HSE06 gives C on O's site next to a vacancy of O in HfZrO4 (space group Pc) (polar orthorhombic phase, Hf and Zr in alternate (001) planes, charge +1, spin 1/2, on the O site with 2 Hf and 2 Zr at a mean 2.19 Å and the O site with 2 Hf and 2 Zr at a mean 2.19 Å, about C1 symmetry, nucleus: O with 2 Hf at 2.03 to 2.21 Å and 1 Zr at 2.11 Å, 2.53 Å from the atom with the most spin) (remark: this charge is never the stable one) a l = 1 component of the spin population in the atom's PAW sphere of 0.058 electrons. HSE06 predicts that N on O's site in α-quartz GeO2 (space group P3121) (charge +1, spin 1, about C1 symmetry, nucleus: O with 2 Ge at 1.73 to 1.76 Å, 2.65 Å from the atom with the most spin) (remark: a lower, rearranged state exists) has a l = 1 component of the spin population in the atom's PAW sphere of 0.033 electrons.